First-principles data

r²SCAN molecular dynamics gives the recoil ejection of HfCl from the surface of hydroxylated monoclinic HfO2(001), with 7.6 bridging OH per nm², then modified (OH replaced by Cl: 0.9 per nm²) (kick along the outward normal to the group HfCl as a whole with ligands that it shared with its neighbours, which has 5 Hf-O and 1 Cl-Hf bonds to the surface and whose Hf lies 1.80 Å below the highest atom, 1.06 nm² cell at 0 K, one trajectory after a recoil of 18.21 eV) (remark: may be off, as the trajectory didn't conserve energy well) a θ of ejected HfClO(OH) (from the normal, on clearing the surface) of 3 deg, an E∥ of HfClO(OH) as it clears the surface of 0.01 eV, a rovibrational kinetic energy of HfClO(OH) as it clears the surface of 1.25 eV, a kinetic energy Ek of the slab as the HfClO(OH) comes free of the surface of 3.85 eV and a max. displacement in the slab as the HfClO(OH) group gets clear of 2.51 Å.